We ran PET-OMat-S (machine-learned potential) on monoclinic Ag<sub>10</sub>Mn (C2/m) and found that its heat of formation is 0.04 eV atom⁻¹.
We ran r2SCAN meta-GGA on CrPb (P21) and found that its heat of formation is 0.34 eV atom⁻¹.
We ran r2SCAN meta-GGA on V5Pd7 (C2/m) (remark: doubtful: it includes the strain energy of another functional's geometry) and found that its heat of formation is -0.21 eV atom⁻¹.
When trigonal S<sub>3</sub>Se<sub>3</sub>Sn<sub>2</sub>Ta (P3m1) is calculated with DFT-LDA (remark: doubtful: it includes the strain energy of another functional's geometry), the heat of formation is -0.56 eV atom⁻¹.
When CdAgF3 (Pm-3m) is calculated with DFT (PBEsol), the heat of formation is -1.43 eV atom⁻¹.
We ran MACE-MPA-0 (machine-learned potential) on tetragonal Fe<sub>3</sub>Hf<sub>4</sub>Pt (P4/mmm) and found that its heat of formation is -0.48 eV atom⁻¹.
We ran r2SCAN meta-GGA on AgAlS2 (Amm2) and found that its heat of formation is -0.75 eV atom⁻¹.
We ran PET-OMat-S (machine-learned potential) on tetragonal In<sub>5</sub>Mn<sub>4</sub>Ni (P4/mmm) and found that its heat of formation is 0.13 eV atom⁻¹.
We ran HSE06 hybrid DFT on tetragonal CrZr<sub>8</sub> (I4/mmm) and found that its heat of formation is 0.31 eV atom⁻¹.
When orthorhombic AlLi<sub>2</sub> (Immm) is calculated with SevenNet-l3i5 (machine-learned potential) (remark: doubtful: it relaxed to a cell whose proportions differ from the given one's by over 8%), the heat of formation is -0.11 eV atom⁻¹.
When tetragonal P<sub>2</sub>Ti<sub>2</sub>W (P4/mbm) is calculated with WC (remark: doubtful: it includes the strain energy of another functional's geometry), the heat of formation is -0.95 eV atom⁻¹.
We ran DFT-LDA on rhombohedral Al<sub>2</sub>O<sub>6</sub>PbZr (R3) (remark: doubtful: it includes the strain energy of another functional's geometry) and found that its heat of formation is -2.97 eV atom⁻¹.
When tetragonal Ge<sub>2</sub>Mn<sub>2</sub>NbZr (P4mm) is calculated with DFT (PBEsol), the heat of formation is -0.52 eV atom⁻¹.
We ran TPSS on monoclinic Ba<sub>3</sub>O<sub>6</sub>Ta (C2/m) (remark: doubtful: it includes the strain energy of another functional's geometry) and found that its heat of formation is -2.72 eV atom⁻¹.
When tetragonal Te<sub>2</sub>V<sub>5</sub> (I4/mmm) is calculated with rVV10, the heat of formation is -0.06 eV atom⁻¹.
When rhombohedral Al<sub>4</sub>MnPd<sub>2</sub> (R-3m) is calculated with r2SCAN meta-GGA (remark: doubtful), the heat of formation is -0.65 eV atom⁻¹.
When monoclinic Cd<sub>6</sub>S<sub>5</sub>Te (C2) is calculated with DFT (PBEsol), the heat of formation is -0.58 eV atom⁻¹.
When InSiGe2C3N (Pm) is calculated with DFT-LDA (remark: doubtful: it includes the strain energy of another functional's geometry), the heat of formation is 0.14 eV atom⁻¹.
We ran rVV10 on C6FI2N3O6 (C2) and found that its heat of formation is -0.15 eV atom⁻¹.
When monoclinic ordered Hf<sub>0.5</sub>Zr<sub>0.5</sub>Ag<sub>4</sub> (C2/m) is calculated with r2SCAN meta-GGA, the heat of formation is 0.01 eV atom⁻¹.
When orthorhombic GaLi<sub>2</sub>Se<sub>4</sub>Tl (Aem2) is calculated with DFT-LDA (remark: doubtful: it includes the strain energy of another functional's geometry), the heat of formation is -0.71 eV atom⁻¹.
We ran rSCAN on Sn5Ge2Si3 (R3m) (remark: doubtful: it includes the strain energy of another functional's geometry) and found that its heat of formation is 0.12 eV atom⁻¹.
When tetragonal Co<sub>3</sub>NiPtRu<sub>5</sub> (P4mm) is calculated with MACE-MPA-0 (machine-learned potential), the heat of formation is 0.17 eV atom⁻¹.
When tetragonal Cu<sub>2</sub>Ge<sub>4</sub>VZr (P4mm) is calculated with SOGGA, the heat of formation is -0.41 eV atom⁻¹.